First-principles data

[r2SCAN] ZnO in F-43m: bulk over shear modulus = 3.66, longitudinal sound speed = 5.98 km/s, transverse sound speed = 2.68 km/s, mean sound speed = 3.02 km/s, Debye temperature = 395 K, minimum lattice thermal conductivity = 1.2 W/(m K); vs lab value: ZnO (P63mc): longitudinal speed of sound = 6.37 km/s (303 K), transverse speed of sound = 2835 m/s, or 2.835 km/s (ceramic, microwave sintered, extrapolated to zero porosity, ultrasonic velocity); ZnO (wurtzite, P63mc): Debye temperature = 416 K (calorimetric, low-temperature limit)